Computed values

Task: estimate the HSE06+D3 result for AlSBr (space group P2$_1$/m).
Answer: min. NN distance for Al 2.233 Å